First-principles data

We ran hybrid DFT (HSE06) on Pd substituting for Hf (PdHf) in baddeleyite-type HfO₂ (total magnetic moment 1 μB for q = -3 and 0 μB for q = -4) (remark: it has rearranged away from the named sites; a lower electronic state was found; one vibration describes it poorly; such barriers missed their lab check, and real ones can be far lower) and found that its classical capture barrier from the configuration-coordinate curves (electron capture at charge -3) is 0.69 eV and its Marcus capture barrier (electron capture at charge -3) is 0.13 eV. We ran DFT (r2SCAN) on Ge substituting for Si (GeSi) in beta-Si₃N₄ (P6₃/m, #176) (total magnetic moment 0 μB for q = 0 and 1 μB for q = -1) (remark: one charge is never the lowest (negative U); such barriers missed their lab check, and real ones can be far lower) and found that its classical capture barrier from the configuration-coordinate curves (hole capture at charge -1) is 2.33 eV.